Simulation summary

Be2Li3NaS4 [Cm], at 2 GPa | PBEsol | lowest optical phonon at the zone centre (negative if imaginary) 129.9 cm⁻¹
NiMn3Lu2Si4 [C222] | MACE-MPA-0 (machine-learned potential) | lowest optical phonon at the zone centre (negative if imaginary) 82.55 cm⁻¹
Ti4N2PSe [P-6m2] | PBEsol | lowest optical phonon at the zone centre (negative if imaginary) 146.6 cm⁻¹ | resistivity from phonons at 300 K (in the basal plane) 21.24 μΩ cm | resistivity from phonons at 300 K (along c) 16.48 μΩ cm | electron-phonon coupling constant λ 0.309 | electrons' mean free path at 300 K 7.917 nm
ZnCdCs2F6 [Fm-3m] | PBEsol+U | lowest optical phonon at the zone centre (negative if imaginary) 79.07 cm⁻¹
LaZrCo2Ge2 [P-3m1] | MACE-MPA-0 (machine-learned potential) | lowest optical phonon at the zone centre (negative if imaginary) 91.53 cm⁻¹
Si3C [Imm2] | PET-OMat-S (machine-learned potential) | lowest optical phonon at the zone centre (negative if imaginary) 96.25 cm⁻¹
Ga2Ni2RuCuMo2 [C222] | PBEsol | lowest optical phonon at the zone centre (negative if imaginary) 57.30 cm⁻¹
Ga2AlInSe6 [Cm] | HSE06 | lowest optical phonon at the zone centre (negative if imaginary) 50.52 cm⁻¹
GaIn3P3Sb [Pm] | PBEsol | lowest optical phonon at the zone centre (negative if imaginary) 31.31 cm⁻¹
BaSnO3 (barium stannate) [Cmcm] | r2SCAN | lowest optical phonon at the zone centre (negative if imaginary) -41.11 cm⁻¹ | mean electronic relative permittivity 4.061 | long-wavelength refractive index (mean over directions) 2.015; vs expt.: BaSnO3 (Pm-3m): electronic permittivity = 3.39 (single crystal, 298 K, melt-grown, ellipsometry), refractive index = 2.07 (single crystal, at 800 nm, melt-grown, ellipsometry)
Nb2Mg3O8 [C2/m], under uniaxial strain of -1.5% in the [001] direction | HSE06 | lowest optical phonon at the zone centre (negative if imaginary) 126.1 cm⁻¹
CuMgKSe2 [P2/c], at 2 GPa | r2SCAN | lowest optical phonon at the zone centre (negative if imaginary) -50.80 cm⁻¹ | mean electronic relative permittivity 4.773 | long-wavelength refractive index (mean over directions) 2.185
Au2ZrHf [P4mm] | PBEsol | lowest optical phonon at the zone centre (negative if imaginary) 95.78 cm⁻¹
BSe (boron monoselenide) [P-3m1] | HSE06+D3 | lowest optical phonon at the zone centre (negative if imaginary) 132.1 cm⁻¹
LuGe2TaO8 [I-4] | PET-MAD-S 1.6 (machine-learned potential) | lowest optical phonon at the zone centre (negative if imaginary) 133.8 cm⁻¹ | mean lattice thermal conductivity at 300 K 7.390 W/(m K) | lattice thermal conductivity across the c axis at 300 K 8.565 W/(m K) | lattice thermal conductivity along the c axis at 300 K 5.038 W/(m K) | mean lattice thermal conductivity at 300 K with a single isotope of each element 7.428 W/(m K)
wurtzite cadmium selenide | r2SCAN | lowest optical phonon at the zone centre (negative if imaginary) 33.94 cm⁻¹ | mean lattice thermal conductivity at 300 K 8.038 W/(m K) | lattice thermal conductivity across the c axis at 300 K 7.805 W/(m K) | lattice thermal conductivity along the c axis at 300 K 8.503 W/(m K) | mean lattice thermal conductivity at 300 K with a single isotope of each element 8.240 W/(m K); vs expt.: thermal conductivity = 6.2 W/(m K) (wurtzite, single crystal), thermal conductivity = 6.2 W/(m K) (hexagonal, point group 6mm, single crystal, in the basal plane, 293 K), thermal conductivity = 6.9 W/(m K) (hexagonal, single crystal, along c, undoped)
Ti2ZrTa3N6 [P4/mmm] | PET-OMat-S (machine-learned potential) | lowest optical phonon at the zone centre (negative if imaginary) 15.24 cm⁻¹
In2GaP3 [I-4m2] | r2SCAN | lowest optical phonon at the zone centre (negative if imaginary) 66.94 cm⁻¹ | mean lattice thermal conductivity at 300 K 44.48 W/(m K) | lattice thermal conductivity across the c axis at 300 K 48.40 W/(m K) | mean lattice thermal conductivity at 300 K with a single isotope of each element 45.54 W/(m K)
TaWGeSi3 [P4mm], -1.6% biaxial strain in the (100) plane | PET-MAD-S 1.6 (machine-learned potential) | lowest optical phonon at the zone centre (negative if imaginary) 132.2 cm⁻¹
Sn2OFBr [Cmme], under +5.4% shear between [010] and [001] | r²SCAN+D3(BJ)-ATM | lowest optical phonon at the zone centre (negative if imaginary) 50.90 cm⁻¹ | mean electronic relative permittivity 5.623 | long-wavelength refractive index (mean over directions) 2.371
GaAu3Ba2 [Pmm2] | PBEsol | lowest optical phonon at the zone centre (negative if imaginary) 48.61 cm⁻¹
InBi [P4/nmm], +2.25% shear strain between [100] and [001] | PBEsol | lowest optical phonon at the zone centre (negative if imaginary) 39.72 cm⁻¹
Pb3GeSe4 [P4/mmm], lattice fixed to that of Pb3SnSe4 | PBEsol | lowest optical phonon at the zone centre (negative if imaginary) -115.1 cm⁻¹
GaSc4As5 [Imm2] | PBEsol | lowest optical phonon at the zone centre (negative if imaginary) 22.44 cm⁻¹
chalcopyrite silver aluminum selenide [I-42d], at 1 GPa | r2SCAN | lowest optical phonon at the zone centre (negative if imaginary) 24.25 cm⁻¹ | mean electronic relative permittivity 6.116 | long-wavelength refractive index (mean over directions) 2.473; vs expt.: AgAlSe2 (chalcopyrite, I-42d) at ambient pressure: refractive index = 2.47
Cs2SeI4 [I4/mmm], (001) biaxial strain, ε∥ = +2.4%, ε⊥ = 0 | optB88-vdW | lowest optical phonon at the zone centre (negative if imaginary) 13.91 cm⁻¹
CrMgF6 [R-3] | PBEsol | lowest optical phonon at the zone centre (negative if imaginary) 79.41 cm⁻¹
SnCuNa2Cl6 [R3] | r2SCAN | lowest optical phonon at the zone centre (negative if imaginary) 77.82 cm⁻¹
ZrHfSi2O8 [I-4], biaxially strained by +1.2% in the (001) plane | PBEsol | lowest optical phonon at the zone centre (negative if imaginary) 168.0 cm⁻¹ | mean lattice thermal conductivity at 300 K 11.84 W/(m K) | lattice thermal conductivity across the c axis at 300 K 12.80 W/(m K) | lattice thermal conductivity along the c axis at 300 K 9.924 W/(m K) | mean lattice thermal conductivity at 300 K with a single isotope of each element 11.94 W/(m K)
Sc4SiSe3 [I4/mmm] | PBEsol | lowest optical phonon at the zone centre (negative if imaginary) 95.11 cm⁻¹
BaCaZnTe3 [Cmcm] | PET-OMat-S (machine-learned potential) | lowest optical phonon at the zone centre (negative if imaginary) 24.84 cm⁻¹
GeH3Cl (chlorogermane) [Cmc2_1], at 3 GPa | r²SCAN+D3(BJ) | lowest optical phonon at the zone centre (negative if imaginary) 60.36 cm⁻¹